First-principles data

1. rhombohedral GeSSeSn (R-3m): PBEsol elastic stiffness c44 60.56 GPa, Poisson's ratio (Voigt–Reuss–Hill average) 0.242, longitudinal sound speed in the polycrystalline material 4.556 km s⁻¹, transverse wave speed c_T in a polycrystalline solid 2.658 km s⁻¹, Θ_D (elastic) 310.8 K
2. tetragonal NbPd2Ta (P4/mmm): PET-OMat-S (machine-learned potential) elastic stiffness c44 111.0 GPa, Poisson's ratio (Voigt–Reuss–Hill average) 0.317
3. hexagonal B4HfY (P6/mmm), 1 + 1 superlattice: PET-OMAD-S (machine-learned potential) elastic stiffness c44 179.5 GPa, Poisson's ratio (Voigt–Reuss–Hill average) 0.159, longitudinal sound speed in the polycrystalline material 7.226 km s⁻¹, transverse wave speed c_T in a polycrystalline solid 4.603 km s⁻¹, Θ_D (elastic) 683.5 K
4. tetragonal Ga2InPd4Sc (P4/mmm): MACE-MPA-0 (machine-learned potential) elastic stiffness c44 29.27 GPa, Poisson's ratio (Voigt–Reuss–Hill average) 0.429, longitudinal sound speed in the polycrystalline material 4.017 km s⁻¹, transverse wave speed c_T in a polycrystalline solid 1.416 km s⁻¹, Θ_D (elastic) 188.3 K
5. chalcopyrite copper aluminum diselenide: r2SCAN elastic stiffness c44 43.12 GPa, ω_max(Γ) of the simulation cell 368.4 cm-1, Poisson's ratio (Voigt–Reuss–Hill average) 0.309, longitudinal sound speed in the polycrystalline material 4.881 km s⁻¹, transverse wave speed c_T in a polycrystalline solid 2.567 km s⁻¹, Θ_D (elastic) 306.9 K
6. V3PdCu (I4mm): PET-OMat-S (machine-learned potential) elastic stiffness c44 47.66 GPa, Poisson's ratio (Voigt–Reuss–Hill average) 0.371, longitudinal sound speed in the polycrystalline material 5.521 km s⁻¹, transverse wave speed c_T in a polycrystalline solid 2.502 km s⁻¹, Θ_D (elastic) 352.8 K
7. hexagonal GaMgZn (P6_3/mmc): PET-OMat-S (machine-learned potential) elastic stiffness c44 9.97 GPa, Poisson's ratio (Voigt–Reuss–Hill average) 0.371, longitudinal sound speed in the polycrystalline material 3.703 km s⁻¹, transverse wave speed c_T in a polycrystalline solid 1.678 km s⁻¹, Θ_D (elastic) 214.6 K
8. rhombohedral Mg2SeTe4Zn3 (R3m): PET-OMAD-S+D3(BJ) (machine-learned potential) elastic stiffness c44 12.37 GPa, Poisson's ratio (Voigt–Reuss–Hill average) 0.355, longitudinal sound speed in the polycrystalline material 3.737 km s⁻¹, transverse wave speed c_T in a polycrystalline solid 1.771 km s⁻¹, Θ_D (elastic) 196.3 K
9. Nb2WAu2 (I4/mmm): MACE-MPA-0 (machine-learned potential) elastic stiffness c44 71.36 GPa, Poisson's ratio (Voigt–Reuss–Hill average) 0.341, longitudinal sound speed in the polycrystalline material 3.972 km s⁻¹, transverse wave speed c_T in a polycrystalline solid 1.950 km s⁻¹, Θ_D (elastic) 250.9 K
10. Ga2CO (R-3m): PBEsol elastic stiffness c44 55.74 GPa, Poisson's ratio (Voigt–Reuss–Hill average) 0.323, longitudinal sound speed in the polycrystalline material 6.469 km s⁻¹, transverse wave speed c_T in a polycrystalline solid 3.308 km s⁻¹, Θ_D (elastic) 496.2 K
11. rhombohedral Au3KNa2PSb (R3m): PBEsol elastic stiffness c44 16.98 GPa, Poisson's ratio (Voigt–Reuss–Hill average) 0.307, longitudinal sound speed in the polycrystalline material 2.671 km s⁻¹, transverse wave speed c_T in a polycrystalline solid 1.410 km s⁻¹, Θ_D (elastic) 162.1 K
12. hcp rhenium (P6_3/mmc): PET-OMAD-S (machine-learned potential) elastic stiffness c44 132.5 GPa, Poisson's ratio (Voigt–Reuss–Hill average) 0.325, longitudinal sound speed in the polycrystalline material 4.881 km s⁻¹, transverse wave speed c_T in a polycrystalline solid 2.485 km s⁻¹, Θ_D (elastic) 339.6 K [measured: C44 = 160.6 GPa (hexagonal, single crystal, 298 K), Poisson's ratio = 0.26 (hcp), longitudinal speed of sound = 5.36 km/s (298 K), transverse speed of sound = 2930 m/s (hcp), Debye temperature = 429 K (0 K)]
13. hexagonal AgAlTi6 (P-6m2): PBEsol elastic stiffness c44 44.33 GPa, Poisson's ratio (Voigt–Reuss–Hill average) 0.331, longitudinal sound speed in the polycrystalline material 5.895 km s⁻¹, transverse wave speed c_T in a polycrystalline solid 2.965 km s⁻¹, Θ_D (elastic) 390.1 K
14. trigonal AsGaIn3N3 (P3m1): HSE12s elastic stiffness c44 27.58 GPa, Poisson's ratio (Voigt–Reuss–Hill average) 0.340, longitudinal sound speed in the polycrystalline material 5.119 km s⁻¹, transverse wave speed c_T in a polycrystalline solid 2.519 km s⁻¹, Θ_D (elastic) 328.8 K
15. Zr4CN3 (P-3m1): PET-OMat-S (machine-learned potential) elastic stiffness c44 114.1 GPa, Poisson's ratio (Voigt–Reuss–Hill average) 0.244, longitudinal sound speed in the polycrystalline material 7.681 km s⁻¹, transverse wave speed c_T in a polycrystalline solid 4.470 km s⁻¹, Θ_D (elastic) 638.0 K
16. trigonal Ca2N2Sr (P-3m1): PET-OMat-S+D3(BJ) (machine-learned potential) elastic stiffness c44 50.92 GPa, Poisson's ratio (Voigt–Reuss–Hill average) 0.293, longitudinal sound speed in the polycrystalline material 5.616 km s⁻¹, transverse wave speed c_T in a polycrystalline solid 3.038 km s⁻¹, Θ_D (elastic) 383.4 K
17. tetragonal Al2HfV (P4/mmm): MACE-MPA-0 (machine-learned potential) elastic stiffness c44 120.3 GPa, Poisson's ratio (Voigt–Reuss–Hill average) 0.293, longitudinal sound speed in the polycrystalline material 5.486 km s⁻¹, transverse wave speed c_T in a polycrystalline solid 2.966 km s⁻¹, Θ_D (elastic) 389.0 K
18. trigonal Mo2Nb4Ti3 (P-3m1): MACE-MPA-0 (machine-learned potential) elastic stiffness c44 35.44 GPa, Poisson's ratio (Voigt–Reuss–Hill average) 0.412, longitudinal sound speed in the polycrystalline material 4.982 km s⁻¹, transverse wave speed c_T in a polycrystalline solid 1.927 km s⁻¹, Θ_D (elastic) 252.3 K
19. hexagonal CuRbS (P6_3/mmc): PET-OMat-S (machine-learned potential) elastic stiffness c44 16.84 GPa, Poisson's ratio (Voigt–Reuss–Hill average) 0.253, longitudinal sound speed in the polycrystalline material 4.099 km s⁻¹, transverse wave speed c_T in a polycrystalline solid 2.356 km s⁻¹, Θ_D (elastic) 270.9 K
20. tetragonal Ge2NbSi2W (P4mm): PET-OMAD-S (machine-learned potential) elastic stiffness c44 138.7 GPa, Poisson's ratio (Voigt–Reuss–Hill average) 0.206, longitudinal sound speed in the polycrystalline material 6.136 km s⁻¹, transverse wave speed c_T in a polycrystalline solid 3.734 km s⁻¹, Θ_D (elastic) 501.9 K
21. trigonal C3VZr2 (P-3m1): PET-OMAD-S (machine-learned potential) elastic stiffness c44 188.7 GPa, Poisson's ratio (Voigt–Reuss–Hill average) 0.217, longitudinal sound speed in the polycrystalline material 8.436 km s⁻¹, transverse wave speed c_T in a polycrystalline solid 5.074 km s⁻¹, Θ_D (elastic) 745.2 K
22. tetragonal AlAuPt2 (P4/mmm): EAM (force field) elastic stiffness c44 56.82 GPa, Poisson's ratio (Voigt–Reuss–Hill average) 0.398, longitudinal sound speed in the polycrystalline material 4.035 km s⁻¹, transverse wave speed c_T in a polycrystalline solid 1.660 km s⁻¹, Θ_D (elastic) 224.1 K
23. tetragonal CoRuSc2 (P4/mmm): PET-OMAD-S (machine-learned potential) elastic stiffness c44 46.20 GPa, Poisson's ratio (Voigt–Reuss–Hill average) 0.311, longitudinal sound speed in the polycrystalline material 5.506 km s⁻¹, transverse wave speed c_T in a polycrystalline solid 2.883 km s⁻¹, Θ_D (elastic) 387.5 K
24. cubic CoFeGaHf (F-43m): PBEsol elastic stiffness c44 113.7 GPa, Poisson's ratio (Voigt–Reuss–Hill average) 0.271, longitudinal sound speed in the polycrystalline material 5.468 km s⁻¹, transverse wave speed c_T in a polycrystalline solid 3.066 km s⁻¹, Θ_D (elastic) 432.3 K
25. tetragonal Al3BCr8 (P422): MACE-MPA-0 (machine-learned potential) elastic stiffness c44 104.1 GPa, Poisson's ratio (Voigt–Reuss–Hill average) 0.330, longitudinal sound speed in the polycrystalline material 6.349 km s⁻¹, transverse wave speed c_T in a polycrystalline solid 3.201 km s⁻¹, Θ_D (elastic) 463.2 K
26. tetragonal Ag2AlGaO4 (I-4): SevenNet-0 (machine-learned potential) (remark: doubtful: the cell is unstable against strain in DFT) elastic stiffness c44 18.82 GPa, Poisson's ratio (Voigt–Reuss–Hill average) 0.413, longitudinal sound speed in the polycrystalline material 4.780 km s⁻¹, transverse wave speed c_T in a polycrystalline solid 1.839 km s⁻¹, Θ_D (elastic) 260.3 K
27. tetragonal Al4Co2Fe (I4/mmm): MACE-MPA-0 (machine-learned potential) elastic stiffness c44 101.2 GPa, Poisson's ratio (Voigt–Reuss–Hill average) 0.245, longitudinal sound speed in the polycrystalline material 7.282 km s⁻¹, transverse wave speed c_T in a polycrystalline solid 4.233 km s⁻¹, Θ_D (elastic) 594.5 K
28. Mg2Y3In (P-3m1): PET-OMAD-S (machine-learned potential) elastic stiffness c44 18.86 GPa, Poisson's ratio (Voigt–Reuss–Hill average) 0.307, longitudinal sound speed in the polycrystalline material 4.011 km s⁻¹, transverse wave speed c_T in a polycrystalline solid 2.115 km s⁻¹, Θ_D (elastic) 237.6 K
29. Hg4SSeTe2 (P3m1): PET-MAD-S 1.6 (machine-learned potential) elastic stiffness c44 9.86 GPa, Poisson's ratio (Voigt–Reuss–Hill average) 0.374, longitudinal sound speed in the polycrystalline material 2.742 km s⁻¹, transverse wave speed c_T in a polycrystalline solid 1.231 km s⁻¹, Θ_D (elastic) 130.7 K
30. CdAl4As4S (R3m): PET-OMat-S (machine-learned potential) elastic stiffness c44 29.99 GPa, Poisson's ratio (Voigt–Reuss–Hill average) 0.270, longitudinal sound speed in the polycrystalline material 5.351 km s⁻¹, transverse wave speed c_T in a polycrystalline solid 3.005 km s⁻¹, Θ_D (elastic) 345.3 K
31. rhombohedral AsGa5NP3 (R3m): PBEsol elastic stiffness c44 44.36 GPa, Poisson's ratio (Voigt–Reuss–Hill average) 0.276, estimated Vickers hardness (empirical correlation) 6.992 GPa, longitudinal sound speed in the polycrystalline material 5.653 km s⁻¹, transverse wave speed c_T in a polycrystalline solid 3.144 km s⁻¹, Θ_D (elastic) 392.0 K
32. trigonal Hg3SSe2 (P31m): Stillinger-Weber (force field) elastic stiffness c44 18.46 GPa, Poisson's ratio (Voigt–Reuss–Hill average) 0.339, longitudinal sound speed in the polycrystalline material 3.221 km s⁻¹, transverse wave speed c_T in a polycrystalline solid 1.590 km s⁻¹, Θ_D (elastic) 176.9 K